crystal, case, method, remark, activation barrier (from the adsorbed state) [eV], transition-state energy (relative to the separated reactants) [eV], reverse barrier [eV], overall barrier (largest rise from any state to a later one) [eV]
(101) surface of α-cristobalite SiO2 with 4.9 chlorine atoms per square nanometer, "etch step (*O)2SiCl2 + Cl2(g) → (*O)SiCl3 + *OCl (Cl2 breaking the Si-O back bond; once the site has reacted with 1 HCl), simulation box with 1.63 nm² in-plane area", HSE06-D3(BJ)//r2SCAN+rVV10 with a ωB97M-V cluster correction, r2SCAN+rVV10 missed its lab check on barriers; a lower path may exist, 3.23, 2.95, 1.64, 3.23